First-principles data

According to DFT-PBEsol, monoclinic Ba2BiTaO6 ((100)-plane biaxial strain: +3%) has a mean atomic volume of 16.2 Å^3/atom.